Computed values

Fe5Sn(10-10) surface (#164), 3.5 Å thick film / r²SCAN / total magnetic moment per atom 2.49 μB/atom
Ca2SiO4 (calcium orthosilicate) (#15), (001) facet, 11.9 Å thick film / SevenNet-l3i5 (machine-learned potential) / E_surf 0.66 J m⁻²